ordered SrIn0.5Ga3.5 (P-4m2) / r²SCAN / In 5s orbital occupancy per atom 1.0 / occupied In 5s band center relative to the Fermi level -6.03 eV / In 5p orbital occupancy per atom 2.1 / occupied In 5p band center relative to the Fermi level -3.82 eV / Ga 4s orbital occupancy per atom 1.1 / occupied Ga 4s band center relative to the Fermi level -6.65 eV
CeRh4B4 (P42/nmc) / r²SCAN / B 2p orbital occupancy per atom 2.4 / occupied B 2p band center relative to the Fermi level -4.58 eV
Fr2UCl6 (P-3m1) / r2SCAN+U / U 6d orbital occupancy per atom 2.2 / U 5f orbital occupancy per atom 2.8 / barycentre of the filled part of the U 5f band referenced to the valence band edge Ev -0.84 eV / Cl 3p orbital occupancy per atom 5.4 / barycentre of the filled part of the Cl 3p band referenced to the valence band edge Ev -2.43 eV
CsGdZnTeSe2 (Cmcm) / r2SCAN+rVV10 / Cs 5p orbital occupancy per atom 6.0 / barycentre of the filled part of the Cs 5p band referenced to the valence band edge Ev -8.23 eV / Gd 5d orbital occupancy per atom 1.9 / Gd 4f orbital occupancy per atom 7.1 / barycentre of the filled part of the Gd 4f band referenced to the valence band edge Ev -4.69 eV / Zn 3d orbital occupancy per atom 10
La4FeAl (P-1) / r²SCAN / La 5d orbital occupancy per atom 2.3 / occupied La 5d band center relative to the Fermi level -1.29 eV / La 4f orbital occupancy per atom 0.1 / occupied La 4f band center relative to the Fermi level -0.90 eV / Fe 3d orbital occupancy per atom 6.7 / occupied Fe 3d band center relative to the Fermi level -2.36 eV
RbPb2LaCl8 (Pmmm) / r2SCAN+rVV10 / Rb 4p orbital occupancy per atom 6.0 / barycentre of the filled part of the Rb 4p band referenced to the valence band edge Ev -8.10 eV / Pb 6s orbital occupancy per atom 2.0 / barycentre of the filled part of the Pb 6s band referenced to the valence band edge Ev -5.73 eV / Pb 6p orbital occupancy per atom 1.2 / La 5d orbital occupancy per atom 1.5
Cr(HSeO3)(SeO3)·2H2O (Pc) / r2SCAN+U+rVV10 / O 2p orbital occupancy per atom 4.9 / barycentre of the filled part of the O 2p band referenced to the valence band edge Ev -3.94 eV
CsKSnSe2S (C2/m) / r2SCAN+rVV10 / Sn 5p orbital occupancy per atom 2.1 / Se 4p orbital occupancy per atom 4.9 / barycentre of the filled part of the Se 4p band referenced to the valence band edge Ev -0.94 eV / S 3p orbital occupancy per atom 4.8 / barycentre of the filled part of the S 3p band referenced to the valence band edge Ev -2.18 eV
C3H11N6O3PS2 (P-1) / r2SCAN+rVV10 / O 2p orbital occupancy per atom 4.7 / barycentre of the filled part of the O 2p band referenced to the valence band edge Ev -3.59 eV / N 2p orbital occupancy per atom 4.0 / barycentre of the filled part of the N 2p band referenced to the valence band edge Ev -6.13 eV / S 3p orbital occupancy per atom 4.6 / barycentre of the filled part of the S 3p band referenced to the valence band edge Ev -1.36 eV
C8H9NO3 (P21) / r2SCAN+rVV10 / N 2p orbital occupancy per atom 3.5 / barycentre of the filled part of the N 2p band referenced to the valence band edge Ev -3.62 eV
Ca5SnSe6 (C2/m) / r2SCAN+rVV10 / Sn 5s orbital occupancy per atom 1.9 / barycentre of the filled part of the Sn 5s band referenced to the valence band edge Ev -5.04 eV / Sn 5p orbital occupancy per atom 1.7 / Se 4p orbital occupancy per atom 5.3 / barycentre of the filled part of the Se 4p band referenced to the valence band edge Ev -2.15 eV
C6H12N2O6P2Zn2 (P21/c) / r2SCAN+rVV10 / C 2p orbital occupancy per atom 3.0 / barycentre of the filled part of the C 2p band referenced to the valence band edge Ev -4.64 eV / P 3p orbital occupancy per atom 1.3 / barycentre of the filled part of the P 3p band referenced to the valence band edge Ev -4.99 eV / O 2p orbital occupancy per atom 5.1 / barycentre of the filled part of the O 2p band referenced to the valence band edge Ev -2.59 eV
BaCu(TeO3)2 (C2/c) / r2SCAN+U / Te 5p orbital occupancy per atom 2.0 / barycentre of the filled part of the Te 5p band referenced to the valence band edge Ev -4.01 eV / O 2p orbital occupancy per atom 5.1 / barycentre of the filled part of the O 2p band referenced to the valence band edge Ev -2.39 eV
KErS2 (R-3m) / r2SCAN+rVV10 / K 3p orbital occupancy per atom 6.0 / barycentre of the filled part of the K 3p band referenced to the valence band edge Ev -12.80 eV / Er 5d orbital occupancy per atom 1.8 / S 3p orbital occupancy per atom 4.9 / barycentre of the filled part of the S 3p band referenced to the valence band edge Ev -1.54 eV
ordered Rb0.25Li0.75HgBr3 (R32) / r2SCAN+rVV10 / Rb 4p orbital occupancy per atom 6.0 / barycentre of the filled part of the Rb 4p band referenced to the valence band edge Ev -9.64 eV / Hg 5d orbital occupancy per atom 10 / barycentre of the filled part of the Hg 5d band referenced to the valence band edge Ev -5.84 eV / Br 4p orbital occupancy per atom 5.6 / barycentre of the filled part of the Br 4p band referenced to the valence band edge Ev -1.48 eV
Ti3Rh6Al (P21/m) / r²SCAN / Ti 3d orbital occupancy per atom 2.7 / occupied Ti 3d band center relative to the Fermi level -2.67 eV / Rh 4d orbital occupancy per atom 8.3 / occupied Rh 4d band center relative to the Fermi level -3.03 eV / Al 3p orbital occupancy per atom 2.2 / occupied Al 3p band center relative to the Fermi level -3.88 eV
MnV3Se6 (R3) / r²SCAN / Mn 3d orbital occupancy per atom 5.3 / occupied Mn 3d band center relative to the Fermi level -3.57 eV / V 3d orbital occupancy per atom 3.7 / occupied V 3d band center relative to the Fermi level -1.79 eV / Se 4p orbital occupancy per atom 4.6 / occupied Se 4p band center relative to the Fermi level -3.21 eV
La2CuGa3 (P-6m2) / r²SCAN / Ga 4s orbital occupancy per atom 1.1 / occupied Ga 4s band center relative to the Fermi level -6.48 eV / Ga 4p orbital occupancy per atom 2.3 / occupied Ga 4p band center relative to the Fermi level -2.05 eV
LiNi2P3O10 (P21/m) / r2SCAN+U / Ni 3d orbital occupancy per atom 8.2 / barycentre of the filled part of the Ni 3d band referenced to the valence band edge Ev -2.30 eV / P 3p orbital occupancy per atom 1.1 / barycentre of the filled part of the P 3p band referenced to the valence band edge Ev -5.95 eV / O 2p orbital occupancy per atom 5.1 / barycentre of the filled part of the O 2p band referenced to the valence band edge Ev -3.45 eV
Ni4AgIn (F-43m) / r²SCAN / Ni 3d orbital occupancy per atom 8.9 / occupied Ni 3d band center relative to the Fermi level -1.79 eV / Ag 4d orbital occupancy per atom 9.8 / occupied Ag 4d band center relative to the Fermi level -5.16 eV / In 5s orbital occupancy per atom 1.2 / occupied In 5s band center relative to the Fermi level -6.98 eV
Y2RuAg2 (I4/mmm) / r²SCAN / Y 4d orbital occupancy per atom 2.1 / occupied Y 4d band center relative to the Fermi level -1.99 eV / Ru 4d orbital occupancy per atom 7.5 / occupied Ru 4d band center relative to the Fermi level -1.79 eV / Ag 4d orbital occupancy per atom 9.8 / occupied Ag 4d band center relative to the Fermi level -5.14 eV
Cs6BaO4 (P63mc) / r2SCAN+rVV10 / Cs 5p orbital occupancy per atom 5.9 / barycentre of the filled part of the Cs 5p band referenced to the valence band edge Ev -8.80 eV / Ba 5p orbital occupancy per atom 5.9 / barycentre of the filled part of the Ba 5p band referenced to the valence band edge Ev -11.15 eV / O 2p orbital occupancy per atom 5.4 / barycentre of the filled part of the O 2p band referenced to the valence band edge Ev -0.64 eV
fluorite-type CuAl2 (Fm-3m) / r²SCAN / Cu 3d orbital occupancy per atom 9.7 / occupied Cu 3d band center relative to the Fermi level -4.28 eV / Al 3p orbital occupancy per atom 2.3 / occupied Al 3p band center relative to the Fermi level -3.55 eV
Ba10YBi9O30 (P-1) / r²SCAN / Ba 5p orbital occupancy per atom 5.9 / barycentre of the filled part of the Ba 5p band referenced to the valence band edge Ev -11.95 eV / Y 4d orbital occupancy per atom 1.3 / barycentre of the filled part of the Y 4d band referenced to the valence band edge Ev -3.32 eV / Bi 6s orbital occupancy per atom 1.3 / barycentre of the filled part of the Bi 6s band referenced to the valence band edge Ev -9.04 eV